Calculated properties

L12 TiPt3 (Pm-3m), +2.4% biaxial strain in the (001) plane, other dimensions held by r²SCAN -> lowest optical phonon at the zone centre (negative if imaginary) 80.78 cm⁻¹